BaAs2O6 in C2/c, P_As center (6-fold site), on 1 of 8 sublattice sites | MACE-MPA-0+D3(BJ) (machine-learned potential) | substitution energy -2.09 eV